Compound, Symmetry, System, Functional, Remark, Result
reaction Al(CH3)2* + RuF5* → Al(CH3)2F* + RuF4* on the Al/Ru-terminated RuAl(110) surface, -, -, harmonic transition-state theory on optB88-vdW//rev-vdW-DF2, the same calculation in rev-vdW-DF2 missed its lab check on barriers, "log10 of the forward rate constant in s⁻¹ (200 °C, per site at unit coverages) 9.3; log10 of the forward rate constant in s⁻¹ (300 °C, per site at unit coverages) 9.7; log10 of the forward rate constant in s⁻¹ (400 °C, per site at unit coverages) 10.1; log10 of the backward rate constant in s⁻¹ (300 °C, per site at unit coverages) -4.0"
"α-quartz SiO2(10-10) with 7.6 vicinal silanols per nm², after adsorbing 1.5 HF per nm²", -, surface unit cell of 1.31 nm², r²SCAN+rVV10, -, mean Bader charge before the modification (surface Si bonded to 1 F of the added atoms) 3.35 e; mean Bader charge after the modification (surface Si bonded to 1 F of the added atoms) 3.37 e; mean length of the intact back bonds to O before the modification (surface Si bonded to 1 F of the added atoms) 1.620 Å; mean length of the intact back bonds to O after the modification (surface Si bonded to 1 F of the added atoms) 1.605 Å
bare RuO2(110), -, "ordered monolayer of the alcohol C12H26O (R-OH → RO* + H*, R = dodecyl, H* on a surface anion), 2.55 molecules per nm², 1 per cell", optB88-vdW on rev-vdW-DF2 geometries, "this kind of calculation missed its lab check; r2SCAN+rVV10's magnetism here may be an artefact; such changes were mostly too negative; noisy by about 0.05 eV; without spin, though the layer may be magnetic", change in work function on coating -0.82 eV
"α-Ga2O3:Ce (R-3c) with Ce_Ga on 6.25% of Ga sites, 2.6×10²¹ cm⁻³", -, "periodic dopants in charge state q = 0, undoped lattice parameters from r2SCAN, w/o SOC", r²SCAN, "not checked against measurements; dopant states pin the Fermi level, so the carrier count is an estimate", mean energy of the lowest majority-spin Ce f level in the conduction band (above the valence band edge) 4.28 eV; bottom of the lowest majority-spin Ce f level in the conduction band (above the valence band edge) 4.26 eV; top of the lowest majority-spin Ce f level in the conduction band (above the valence band edge) 4.29 eV; filling of the lowest majority-spin Ce f level in the conduction band 93 %; share on Ce of the lowest majority-spin Ce f level in the conduction band 97 %
"aqueous cleavage of the In-O bond of In(OH)2(H2O)-OGa(OH)2(H2O) (a cluster model of an oxide of In, Ga, Zn or Sn, such as IGZO or ITO) by H2O2 (keeping its O-O bond)", -, "explicit solvation by 3 further H2O, 1 mol dm⁻³ etchant, mechanism in which the metal first coordinates the new ligand", PBE0-D3(BJ)/SMD//B3LYP-D4, "this method missed its lab check; includes the metal's uptake of water; the metal may hold too few waters; forms with a further bridge, which can be much lower, were left out", "Gibbs energy of the third transition state relative to the separated reactants (In-O breaks, 25 °C) 3.9 kJ/mol"
Cu, Fm-3m, "freestanding 1.14-nm-thick (110)-oriented thin film, 9-atomic-layer slab, ordered F adsorption on the top side at a coverage of 5.5 × 10¹⁴ atoms/cm²", r²SCAN, not checked against measurements, "adsorption energy per F atom (against ½ F2, negative if bound, without zero-point energy) -3.39 eV"
"OH-covered monoclinic HfO2(-111) (2.3 terminal OH nm⁻², 2.3 bridging OH nm⁻²)", -, "band of the O-H stretch of OH bonded to Hf (one mode per cell) at the reacting site before the step O-H* + SiCl4 → O-SiCl3* + HCl, 1.3 nm² supercell", GGA-PBEsol, not checked against measurements, "infrared intensity (per cell, field normal to the surface) 10 km/mol"
O2Sn, P42/mnm, "rutile-type, (001)[010] shear, all other stress components relaxed", HSE06 on r²SCAN geometries, on a coarse k-mesh that may miss the band edges, band gap (at r2SCAN's highest stress) 1.69 eV